Computed values

* tetragonal SnCdPb$_2$Te$_4$ in P4mm, neutral V$_{\mathrm{Cd}}$ center, 32-site supercell: AM05 D(E) averaged from about 0.4 eV below to about 0.4 eV above E$_F$ 0.433 states/eV per atom